DFT results

* Ag2GeS2Se (Cmc2_1, orthorhombic): DFT-PBEsol (remark: without LO-TO splitting) top zone-centre optical mode 393 cm-1
* Co2Sn3 (P63/mmc): SevenNet-l3i5 (machine-learned potential) (remark: without LO-TO splitting) top zone-centre optical mode 225 cm-1
* Ti2NbRu6Al3 (P-3m1, trigonal): PET-MAD-S 1.6 (machine-learned potential) (remark: without LO-TO splitting) top zone-centre optical mode 319 cm-1
* RuCoCuAl (F-43m): DFT-PBEsol (remark: without LO-TO splitting) top zone-centre optical mode 337 cm-1
* ScZrP2 (R-3m, rhombohedral): PET-OMAD-S (machine-learned potential) (remark: without LO-TO splitting) top zone-centre optical mode 356 cm-1
* Sr4Sb2O (I4mm): MACE-MPA-0 (machine-learned potential) (remark: doubtful; without LO-TO splitting) top zone-centre optical mode 258 cm-1
* Sc2Pd4ZnIn (R-3m, rhombohedral): DFT-PBEsol (remark: without LO-TO splitting) top zone-centre optical mode 226 cm-1
* Mg4IrCu2 (R-3m): DFT-PBEsol (remark: without LO-TO splitting) top zone-centre optical mode 317 cm-1
* Mg6Pt2Ag (P-3m1, trigonal): SevenNet-0 (machine-learned potential) (remark: without LO-TO splitting) top zone-centre optical mode 277 cm-1
* FePt2Au (R-3m): EAM (force field) (remark: without LO-TO splitting) top zone-centre optical mode 247 cm-1
* Ti2Ru3Ga (P-3m1, trigonal): DFT-PBEsol (remark: without LO-TO splitting) top zone-centre optical mode 293 cm-1
* Sr3As2 (Immm, orthorhombic): DFT-PBEsol (remark: without LO-TO splitting) top zone-centre optical mode 157 cm-1
* FeAuSb4 (P2_1/c, monoclinic): DFT-r2SCAN (remark: without LO-TO splitting) top zone-centre optical mode 269 cm-1
* Hf5Fe4Pd (P4/mmm): DFT-PBEsol (remark: without LO-TO splitting) top zone-centre optical mode 240 cm-1
* Pt8PdAl2 (C2/m, monoclinic): PET-OMat-S (machine-learned potential) (remark: without LO-TO splitting) top zone-centre optical mode 303 cm-1
* NbMoGe4 (C2/m, monoclinic): PET-MAD-S 1.6 (machine-learned potential) (remark: without LO-TO splitting) top zone-centre optical mode 260 cm-1
* BSi2As (I-42d, tetragonal): PET-MAD-S 1.6 (machine-learned potential) (remark: without LO-TO splitting) top zone-centre optical mode 733 cm-1
* LaBiO4 (C2/c, monoclinic): DFT-PBEsol (remark: without LO-TO splitting) top zone-centre optical mode 605 cm-1
* Y2RhAl4Ge2 (I4/mmm, tetragonal): SevenNet-0 (machine-learned potential) (remark: without LO-TO splitting) top zone-centre optical mode 296 cm-1
* CaZnAsH (R-3m, rhombohedral): DFT-PBEsol (remark: without LO-TO splitting) top zone-centre optical mode 1297 cm-1
* FeCo3Pd3 (Imm2): DFT-PBEsol (remark: without LO-TO splitting) top zone-centre optical mode 266 cm-1
* MoNiCu2 (P4mm, tetragonal): DFT-PBEsol (remark: without LO-TO splitting) top zone-centre optical mode 276 cm-1
* Hf2NiAg3 (P4mm, tetragonal): DFT-PBEsol (remark: without LO-TO splitting) top zone-centre optical mode 186 cm-1
* SrMgZn2F8 (Cmmm, orthorhombic): PET-MAD-S 1.6 (machine-learned potential) (remark: without LO-TO splitting) top zone-centre optical mode 511 cm-1